First-principles data

Formula	Space group	Case	Theory	Remark	Result
the aqueous cleavage of the Si-N bond of SiF3-NHSiH3 (a cluster model of silicon nitride) by H3PO4	-	1 further explicit water, etchant at 1 mol/L, associative path	ωB97M-V/SMD//B3LYP-D4	this method missed its lab check; the change with temperature is unreliable; ωB97M-V's Si-N barriers are far below those from measured etch rates	overall free-energy barrier ΔG‡ (80 °C, largest climb from the reactants or any earlier minimum) 49.8 kJ mol⁻¹; log10(k_Eyring/s⁻¹) per bond at 80 °C with 1 mol/L etchant 5.5; overall free-energy barrier ΔG‡ (160 °C, largest climb from the reactants or any earlier minimum) 53.4 kJ mol⁻¹; log10(k_Eyring/s⁻¹) per bond at 160 °C with 1 mol/L etchant 6.5
CH3OH(ads) → CH2OH(ads) + H(ads) on Mo(321) at a CO precoverage of 9.0 nm⁻²	-	surface cell area 1.11 nm²	r²SCAN+rVV10//rev-vdW-DF2	the same calculation in rev-vdW-DF2 missed its lab check on clean surfaces' barriers; the layer has a lower arrangement that the search missed; the search may have missed a lower arrangement of the layer; any barrier to entering the layer is left out	apparent activation energy relative to the gas-phase reactant 0.06 eV
Pca2_1 HfO2 (001) slab in vacuum (6 cation layers)	-	polar axis c, 1×2 cell, with 2 × (OH⁻ added on the positive face and H⁺ added on the negative face), doped with 2 N for O and 1 O vacancy per 52 Å² cell, dopants in the outermost cation layer at the polarization's positive face	PBEsol on r²SCAN+rVV10 geometries	not checked against measurements; includes a lasting rearrangement of the host; sensitive to the arrangement of H	change in E_vac(positive polar face) − E_vac(negative polar face) due to doping 0.12 eV
added Ga atom in a-Ga2O3	-	E_F = E_g/2 above the VBM	DD-PBE0 on r²SCAN geometries	not checked against measurements; a learned potential made the glass	energetically favoured charge state 3 e
clean Si(001)-2×1	-	reaction Ge2H6(g) → Ge2H5* + H* (dissociative adsorption) at facing atoms of two dimer rows (bare Si and bare Si), 2.36 nm² cell	r²SCAN+rVV10	-	change in zero-point energy upon adsorption, before any reaction 0.00 eV
gaseous Pt(OAc)2	-	name: bis(acetato)platinum	binary-encounter-Bethe (BEB) theory on G0W0 levels//ωB97X-D3(BJ)	not checked against measurements	Maxwellian electron-impact ionization rate coefficient at T_e = 2 eV 6e-16 m³/s; Maxwellian electron-impact ionization rate coefficient at T_e = 3 eV 4.5e-15 m³/s; Maxwellian electron-impact ionization rate coefficient at T_e = 5 eV 2.8e-14 m³/s; Maxwellian electron-impact ionization rate coefficient at T_e = 10 eV 1.5e-13 m³/s
amorphous Al3O3N	-	reaction Al-O + NH3 → Al-NH2 + H-O of one molecule with one Al-O bond, at one 1.77 Å bond picked as typical, with the attacked Al bonded to 3 O and 1 N, and the leaving O to 3 Al at angles of 112° and 114° to the bond	rev-vdW-DF2 on r²SCAN+rVV10 geometries	barely checked against measurements; a learned potential made the glass; other bonds change too; probably about 0.2 eV too low, to judge by coupled cluster on molecules; the search is unsure in glasses with a metal; includes the molecule's move from another atom, where it may react more easily; the attacked bond doesn't fully break; a higher saddle may lie on the way	activation barrier ΔE‡ referenced to the molecule's most stable precursor state at the bond 2.43 eV
cyclo[C(CH3)(SiH2)CHCHCHCH]* on ZrSi2(021), Si termination, indexed with c < a < b	-	-	rev-vdW-DF2	-	net adsorbate charge (Bader partitioning of the electron density) -1.01 e; adsorbate-induced work function change, one adsorbate per 0.92 nm² -0.98 eV; ω_max of the adsorbate (harmonic) 3114 cm^-1
rutile GeO2	P42/mnm	N on O's site next to N on O's site, in its lowest form at each charge	HSE	its two charges lie on unlike sites or axes; not checked against measurements	(0/1-) thermodynamic transition level above the valence band edge 2.15 eV; shift per unit pressure of the (0/-1) defect level measured from the valence band edge, E_T − E_V 4 meV/GPa; pressure dependence of the (0/-1) level depth below E_C, d(E_C − E_T)/dP 48 meV/GPa
rock-salt magnesium oxide	-	platinum replacing magnesium, net spin moment: 1 μB for charge +1, 2 μB for charge 0	DD-r²SCAN	such values missed their lab check	emission bandwidth at 0 K for electron capture by a center of charge +1 0.89 eV
SiO2 on Si3N4	-	Si atom (bonded to 3 O at 1.59 to 1.83 Å and 1 N at 1.67 Å; 2.5 Å from the defect's centre; 1.2 Å into the amorphous SiO2 from the interface) at an O vacancy (charge +2; 0.2 Å into the amorphous SiO2 from the interface) in a stack	HSE06 ΔSCF	atoms' shifts narrowly missed their lab check; one small model of the interface; the defect has rebonded away from its first site; the frozen core made Si's shifts 12% too large in test molecules; includes this model's interface dipole	ΔBE(Si 2p) vs. the interior mean of defect-free amorphous Si3N4 3.22 eV
diffusion of the interstitial C along the coincidence interface of tetragonal MoSi2(110) with N-terminated wurtzite AlN(000-1)	-	surface cell ratio 4:9, misorientation 0.1°, ε1 = -2.8% and ε2 = -3.1% in AlN	GGA-PBEsol	the same calculation in r2SCAN missed its lab check; an idealized interface	migration barrier along [-111] 1.17 eV; migration energy in the plane, orthogonal to [-111] 1.17 eV; excess migration barrier over bulk for the easiest direction 0.77 eV; migration barrier in the easiest direction minus the bulk's, plus the segregation energy -2.57 eV